crystal; space group; system; functional; remark; result
(CH3)2NNH2 adsorbed on Ru(0001) precovered with 0.6 cymene per nm²; -; 1.59 nm² cell, cymene: p-cymene; rev-vdW-DF2; -; "total net Bader charge summed over the adsorbate atoms 0.13 e; adsorbate-induced work function change -0.75 eV; highest harmonic vibrational frequency of the adsorbate 3324 cm⁻¹"
AlH(CH3)2 adsorbed on the mixed aluminum/rhodium-terminated (110) face of RhAl already covered with 7.9 CH3 species per square nanometer; -; simulation cell of 1.01 nm² in the surface plane; rev-vdW-DF2; -; "total net Bader charge summed over the adsorbate atoms 0.00 e; adsorbate-induced work function change 0.36 eV; highest harmonic vibrational frequency of the adsorbate 3003 cm⁻¹"
abstraction SiBr4(g) + GeH3(g) → SiBr3(g) + GeH3Br(g); -; -; ωB97M-V//ωB97X-D3(BJ); -; "Eckart-barrier tunneling enhancement factor at the highest saddle point at 100 °C 1; Eckart-barrier tunneling enhancement factor at the highest saddle point at 200 °C 1; Eckart-barrier tunneling enhancement factor at the highest saddle point at 300 °C 1; Eckart-barrier tunneling enhancement factor at the highest saddle point at 400 °C 1"
wurtzite zinc(II) oxide; -; iridium substituting for zinc (Ir_Zn), μ_tot(q = +2) = 1 μB, μ_tot(q = +1) = 2 μB; hybrid DFT (HSE06); such barriers missed their lab check, and real ones can be far lower; "classical electron trapping barrier from configuration-coordinate potential energy curves, defect charge +2 before capture 0.00 eV; Marcus barrier for conduction-band electron capture by the +2 charge state 0.00 eV; classical h⁺ capture barrier (CCD curve crossing, q_initial = +1) 0.07 eV; Marcus-theory energy barrier to hole capture, initial charge +1 0.05 eV"
dissociation step Mo(NH)I(ad) → MoI(ad) + NH(ad) on β-Mo2N(001) with mixed Mo/N termination; -; -; optB88-vdW//rev-vdW-DF2; "the same calculation in rev-vdW-DF2 missed its lab check; the program warned about an electronic state; a lower path, on which other bonds change too, may exist"; intrinsic activation energy of the surface step, from the adsorbed reactant 1.25 eV
alpha-quartz SiO2; P3221; S on O's site next to interstitial H, net spin 1 μB at charge 0 and 0 μB at charge -1, in a metastable form at charge 0; hybrid DFT (HSE06); "one charge is never the lowest (negative U); such barriers missed their lab check, and real ones can be far lower"; "Marcus barrier for conduction-band electron capture by the 0 charge state 1.06 eV; Marcus-theory energy barrier to hole capture, initial charge -1 1.33 eV"
Cu3Al; Pmmn; isolated [001] nanowire with a diameter of 0.74 nm, made, with a the shorter of a and b, 16 atoms per period, composition Al4Cu12, 300 K, current flowing along the wire; RPBE on rescaled r2SCAN geometries; not checked against measurements; "ballistic Landauer conductance 4.65 G₀; Sharvin conductance per unit cross section GSh/A 0.801 ×10¹⁵ S/m²; ballistic G/A as a fraction of the bulk value 0.855; electrical conductivity normalized to the bulk value for the same constant relaxation time 0.675"
gaseous Ti(NCO)4; -; name: tetrakis(isocyanato)titanium; binary-encounter-Bethe (BEB) theory on G0W0 levels//ωB97X-D3(BJ); not checked against measurements; "total electron-impact ionization cross section at 12 eV 0.169 Å²; total electron-impact ionization cross section at 15 eV 1.71 Å²; total electron-impact ionization cross section at 20 eV 5.46 Å²; total electron-impact ionization cross section at 30 eV 12.1 Å²; total electron-impact ionization cross section at 50 eV 18.6 Å²; total electron-impact ionization cross section at 70 eV 20.8 Å²"
bare AlN(10-10); -; ordered monolayer of the phosphonic acid C11H25O3P (R-PO(OH)2 → RPO3H* + H*, R = undecyl, H* on a surface anion), 4.32 molecules per nm², 2 per cell; optB88-vdW on rev-vdW-DF2 geometries; "this kind of calculation missed its lab check; such changes were mostly too negative; protons moved, so the layer isn't quite the equation's product; the molecules pull a cation off the surface, and may etch it"; ΔΦ (vacuum level shift, no band bending) -0.70 eV
the second intermediate in the aqueous oxidation of the Si-Si bond of Si(SiH3)F2-SiH3 (a cluster model of silicon) by HO2⁻; -; "6 further explicit waters, etchant at 1 mol/L, multistep oxidation; at this point: adduct"; B3LYP-D4/C-PCM; -; "d(Si–Si) for the bond to the leaving group 2.365 Å; new Si–O bond length 1.808 Å; new bond–leaving group bond angle 87 deg"
rearranged form of fluorinated α-Al2O3(1-102), with terminal F and bridging F, after adsorbing 6.6 HF per nm²; -; lateral cell area of 1.22 nm²; r2SCAN+rVV10; "a rebuilt layer, which a real surface needn't reach; from a provisional projection"; "average F-Al back-bond ICOHP before surface modification (bonds that stay intact, surface F that receives 1 added H) -4.55 eV; avg. ICOHP (F–Al back bonds, intact), after modification, surface F bound to 1 added H -6.17 eV"
an extra Ir atom in borophosphosilicate glass with three B and two P to 14 Si; -; charge -1, Fermi level at mid-gap, mean over cells' lowest sites; DFT (r2SCAN); "not checked against measurements; the glass is a bond-switching model"; "heat of solution relative to bulk Ir 5.03 eV; solution energy relative to a free Ir atom -2.07 eV"
6-atom cobalt nucleus on the clean α-MoO3(010) surface; -; best structure from the search, no reaction with the substrate; r2SCAN+rVV10; "this method missed its lab check; an atom lies within the surface; the flat form isn't level"; "Eb/n relative to isolated gas-phase atoms (positive = bound) 3.79 eV; E_4 + E_2 − EN (adsorbed clusters, N the total number of atoms) -0.90 eV; E_3 + E_3 − EN (adsorbed clusters, N the total number of atoms) -0.51 eV"
clean InAs (110) facet; -; "reaction PH3(g) → PH2* + H* (dissociative adsorption; PH2 goes to the In atom and H to the As atom) at two bonded surface atoms (bare In and bare As), 1.57 nm² slab cell"; ωB97M-V//r2SCAN+rVV10; not checked against measurements; "adsorption energy before reaction, E(adsorbed) − E(separated) -0.69 eV; E(product) − E(separated reactants) -0.49 eV"
2H-WS2 (P63/mmc) with Se on 1% of the S sites (3.7×10²⁰ cm⁻³); -; bulk layered crystal, periodic array of neutral dopants, at the undoped r2SCAN+rVV10 lattice, no spin-orbit coupling; TASK on r2SCAN+rVV10 geometries; not checked against measurements; "conduction-band velocity normalised to the undoped value, after correction for supercell folding, at the energy to which one electron per dopant would fill the band 1.01; Bloch spectral weight of the unfolded CB where EF would lie if each dopant donated one electron 100 %; Se character of the conduction band at the Fermi level corresponding to one electron per dopant 0.4 %; projected weight of the undoped conduction band on the atom to be replaced, at the level one electron per dopant would reach 0.3 %"
first transition state in the aqueous cleavage of the Ge-O bond of Ge(OH)3-OSiH3 (a cluster model of SiGe's oxide) by HF; -; "4 further explicit waters, etchant at 1 mol/L, associative path; at this point: Ge-F forms"; B3LYP-D4/C-PCM; -; "Ge(central)–O(leaving) bond length 1.772 Å; modulus of the imaginary frequency ωi 76 cm⁻¹; forming Ge–F bond distance 2.616 Å; angle between the incoming and leaving groups at the reaction center 173 deg"
the reaction Ru(dmbd)(CO)3* → Ru(CO)3* + dmbd* on Al-terminated RuAl(100) precovered with 4.3 C2H5 per nm²; -; 1.61 nm² cell, dmbd: 2,3-dimethylbutadiene; r2SCAN+rVV10//rev-vdW-DF2; "the same calculation in rev-vdW-DF2 missed its lab check on clean surfaces' barriers; a lower path may have been missed; DFT didn't follow the whole path"; "intrinsic activation energy of the surface step, from the adsorbed reactant 1.68 eV; transition-state energy referenced to the vapour-phase reactant 1.03 eV"
HfZrO4; Cmmm; Cu on Hf's site; DFT (r2SCAN); the spin is unsure; "number of unpaired electrons per defect of charge 0 1; number of unpaired electrons per defect of charge -1 2; number of unpaired electrons per defect of charge -2 1; number of unpaired electrons per defect of charge -3 0.0; local magnetic moment on the Cu atom in charge state 0, within its PAW sphere 0.72 μ_B; local magnetic moment on the Cu atom in charge state -1, within its PAW sphere 0.95 μ_B"
reaction Ni(CH2CHCH2)Cp(g) → Ni(s) + CpH(g) + 1/3 CH3CHCH2(g) + C2H2(g); -; -; optB88-vdW//rev-vdW-DF2; this method missed its lab check, putting depositions too far uphill; "ZPE-uncorrected reaction energy (electronic energies only) 1.54 eV; free energy of reaction, ΔGr, at 200 °C and a partial pressure of 1 bar for each gas 0.41 eV; free energy of reaction, ΔGr, at 300 °C and a partial pressure of 1 bar for each gas 0.19 eV; free energy of reaction, ΔGr, at 400 °C and a partial pressure of 1 bar for each gas -0.02 eV"
amorphous form of Ga2O3; -; "15 non-hydroxyl O atoms (those within 4 Å of the defect) at interstitial H (charge -1; as a hydroxyl; nearest metals Ga at 2.3 Å, Ga at 2.5 Å, Ga at 2.7 Å, Ga at 2.8 Å and Ga at 3.0 Å)"; DFT (r2SCAN); "not checked against measurements; a learned potential made the glass; metals trap two of the electrons; includes a lasting rearrangement of the glass; without the cell's charged background, about 0.2 eV higher per unit of positive charge"; average initial-state O 1s BE shift vs. the same atoms in the defect-free cell 0.02 eV
the aqueous cleavage of the Zr-O bond of Zr(OH)F2-OZr(OH)3 (a cluster model of ZrO2) by HCl; -; 3 further explicit waters, etchant at 1 mol/L, its parts already together, a path on which the metal first binds the new group; LC-ωPBE-D3(BJ)/SMD//B3LYP-D4; "this method missed its lab check; the change with temperature is unreliable; the metal has fewer neighbors than in many solids, so may react far more easily than its film; the metal may hold too few waters; ωB97M-V's barriers on metals are below measured ones; forms with a further bridge, which can be much lower, were left out"; log10 of the per-bond transition state theory rate in s⁻¹ at 80 °C with 1 M preformed etchant complex 4.9
SiO2 on Si(001) under 1.5% in-plane biaxial tension; -; "Si atom (bonded to 4 O at 1.62 to 1.64 Å; 5.4 Å from the defect's centre; 4.0 Å into the amorphous SiO2 from the other interface) at interstitial H (charge +1; 4.7 Å into the amorphous SiO2 from the interface) in a stack"; hybrid DFT (HSE06); one small model of the interface; ground-state IAO charge of Si 1.86 e
SnO2; P42/mnm; cleavage on the (100) plane, rutile-type structure, cut between atomic planes 0.53 Å apart, with O outermost on both sides; DFT (r2SCAN); -; "rigid decohesion energy at an opening of 0.15 Å 0.134 J/m^2; rigid decohesion energy at an opening of 0.3 Å 0.448 J/m^2; rigid decohesion energy at an opening of 0.45 Å 0.843 J/m^2; rigid decohesion energy at an opening of 0.49 Å 0.953 J/m^2; rigid decohesion energy at an opening of 0.6 Å 1.253 J/m^2; rigid decohesion energy at an opening of 0.8 Å 1.757 J/m^2"
amorphous phase of In-Ga-Zn-O with 1:1:2 cation stoichiometry; -; "O atom (bonded to 1 In and 2 Zn; 3.14 Å from the defect) at interstitial H (charge +1; as a hydroxyl; nearest metals Ga at 2.5 Å, In at 2.7 Å, Zn at 2.7 Å, Zn at 2.7 Å and Zn at 2.9 Å)"; LAK on r2SCAN geometries; "such values missed their lab check; a learned potential made the glass; the sign means little, as η is near 1"; ¹⁷O NMR quadrupolar coupling parameter C_Q -3.71 MHz